Calculated properties

Crystal, Symmetry, Case, Method, Remark, Result
cubic Al₄Sb₃As, "P4̄3m, no. 215", "Sn_Al defect, alloy with an ordered atomic arrangement", DD-RSH-CAM, a further charge may be stable; this method missed its lab check, highest stable charge state 1 e; lowest stable charge state 0.00 e
"α-quartz SiO₂(0001) surface bearing 9.7 F/nm², after uptake of 5.6 HF/nm²", -, 1.44 nm² surface cell, r2SCAN+rVV10, "a rebuilt layer, which a real surface needn't reach; from a provisional projection", "ICOHP(H-F), mean for added H bonded to 1 F -8.38 eV; average H–F ICOBI of added H atoms coordinated to 1 F 0.57"
amorphous oxide with a metal composition of In:Ga:Zn = 3:1:2, -, "Zn atom (bonded to 4 O; 2.48 Å from the defect) at interstitial H (charge +1; as a hydroxyl; nearest metals Zn at 2.4 Å, Zn at 2.5 Å, Zn at 2.7 Å, Zn at 2.8 Å and Ga at 3.1 Å)", LAK on r2SCAN geometries, such values missed their lab check; a learned potential made the glass, ⁶⁷Zn C_Q -35.2 MHz
In₂O₃ in the amorphous phase, -, "In atom (bonded to 5 O; 3.90 Å from the defect) at interstitial H (charge -1; as a hydroxyl; nearest metals In at 2.7 Å, In at 2.8 Å, In at 2.9 Å, In at 3.2 Å and In at 3.7 Å)", r2SCAN, "such values missed their lab check, which had only other elements; a learned potential made the glass; metals trap two of the electrons, and in HSE06 such forms are almost never as stable as charge +1", indium-115 quadrupolar coupling C_Q 235 MHz; quadrupole asymmetry parameter η 0.20
bare (111)-oriented iridium surface, -, "ordered monolayer of the phosphonic acid C11H23O3P (R-PO(OH)2 → RPO3H* + ½ H2, R = undec-10-enyl), molecular coverage 4.49 nm⁻², 2 per periodic cell", rev-vdW-DF2, this kind of calculation missed its lab check; such tilts were far too large, mean tilt angle θ of the tails relative to the surface normal 40.5 °
w-AlN, -, "Li_Al-Zn_Al pair, charge 0, spin 3/2, about Cs symmetry, nucleus: Li with 4 N at 1.96 to 2.13 Å, part of the defect, 2.13 Å from the atom with the most spin", DD-PBE0 on HSE06 geometries, -, contact hyperfine coupling to the lithium-7 nucleus 0.99 MHz; anisotropic ⁷Li hyperfine constant b (A∥ = a + 2b) -1.42 MHz; e²qQ/h for ⁷Li 0.18 MHz; Voronoi spin population of the atom 0.109 electrons
InP (indium phosphide), "F4̄3m, no. 216", "ordered alloy formed by replacing 1 out of every 8 P atoms with Sb, cell formula In₈P₇Sb, SG F4̄3m, charge 0, shear plane (111), shear direction [112̄], other σ_ij = 0", r2SCAN, -, strain normal to the shear plane at 35% shear strain -1.2 %
cubic Ni₃Si (nickel silicide), "Pm3̄m, no. 221", "Ti_Si defect, element-rich limits at μ_i = μ_i(pure element) or where a vacancy formation energy reaches zero, other compounds neglected", optB86b-vdW on r2SCAN geometries, not checked against measurements, "Ti impurity formation energy in the Ni-rich limit, referenced to bulk Ti -1.80 eV; Ti impurity formation energy in the Si-rich limit, referenced to bulk Ti 0.01 eV"
cubic RuAl intermetallic, "Pm3̄m, no. 221", "stretched along [210], otherwise unconstrained", r2SCAN, past the first instability in r2SCAN, interatomic distance for the most elongated Ru–Ru neighbor pair under 22.5% tensile strain 3.706 angstrom
the reaction 2 AlH(CH3)2(g) + RuO4(g) → RuAl2(s) + 4 CO(g) + 7 H2(g), -, -, CCSD(T) with measured sublimation enthalpies and rev-vdW-DF2's formation energy of the solid, -, heat of reaction at 298 K (ΔH) -4.69 eV
gaseous Mo(OH)4, -, name: tetrahydroxomolybdenum, binary-encounter-Bethe (BEB) theory on G0W0 levels//ωB97X-D3(BJ), not checked against measurements, electron-impact TICS at 8 eV 0.00147 Å²; electron-impact TICS at 10 eV 0.229 Å²; electron-impact TICS at 12 eV 0.540 Å²; electron-impact TICS at 15 eV 1.93 Å²; electron-impact TICS at 20 eV 4.68 Å²; electron-impact TICS at 30 eV 8.63 Å²
gas-phase dissociative ionization e⁻ + Rh(NMe2)3 → Rh(NMe2)2 + NMe2⁺ (rearranged) + 2 e⁻, -, -, B2GP-PLYP-D3(BJ)//ωB97X-D3(BJ), not checked against measurements, thermodynamic threshold (T = 0 K) 8.47 eV
alpha-GaN, -, "Si_N defect, charge state -1", PBEsol (partly with r2SCAN force constants) + T-matrix, not checked against measurements; the defect's scattering is probably a little low; a charged defect's resonance can depend on the cell's size; the change in the bonds probably reaches beyond the atoms calculated, "lowest resonance frequency in phonon scattering from the phase shifts, including broad resonances 3.7 THz"
S on O's site near the interface of amorphous HfO2 on monolayer MoS2, -, "5.5 Å into the amorphous HfO2 from interface 2, at a site bonded to 3 Hf", HISS, one site in one model; a metastable level in HSE06; the same calculation in HSE06 missed its lab check, defect level (+1/0) above the valence band edge of monolayer MoS₂ 1.24 eV
bare (110)-oriented molybdenum surface, -, "ordered monolayer of the thiol C6HF5S (R-SH → RS* + ½ H2, R = pentafluorophenyl)", rev-vdW-DF2, "this kind of calculation missed its lab check; at one density or more, a packing with broken molecules is lower, so the layer may not last", "grafting density giving the lowest per-molecule energy (of 2.86, 3.58 and 4.09) 3.58 molecules/nm²"
Mo_Al near the amorphous Al₂O₃/MoS₂ monolayer heterointerface, -, "2.0 Å into the amorphous Al2O3 from interface 1, at a site bonded to 4 O, Fermi level at the VBM of monolayer MoS2, against bcc Mo and fcc Al", r2SCAN+rVV10, one site in one model; includes a wider rearrangement of the stack; the defect moves or rebonds away from this site; not converged with the cell's size; an unsure charge correction; not checked against measurements, E_f (q = +3) 0.83 eV